LaPtZn2Ge (Imm2) was studied in r²SCAN, where its number of electrons in occupied 5d states per La atom equals 2.4, its barycentre of the filled part of the La 5d band referenced to the Fermi energy equals -2.31 eV, its number of electrons in occupied 4f states per La atom equals 0.2, its barycentre of the filled part of the La 4f band referenced to the Fermi energy equals -1.83 eV, its number of electrons in occupied 5d states per Pt atom equals 9.1 and its barycentre of the filled part of the Pt 5d band referenced to the Fermi energy equals -3.17 eV.
Pt13Zn3 (Amm2) was studied in r²SCAN, where its avg. Bader vol. (Pt) equals 16.1 Å3 and its avg. Bader vol. (Zn) equals 10.0 Å3.
LaZn3P3 (Pnma) was studied in r²SCAN, where its centre of gravity of the occupied P 3p states with respect to the top of the valence band equals -2.79 eV.
scheelite-type NaIO4 (I41/a) was studied in r²SCAN, where its in-plane (ab) electron effective mass equals 0.58 m0 and its electron m* (∥ c) equals 0.59 m0.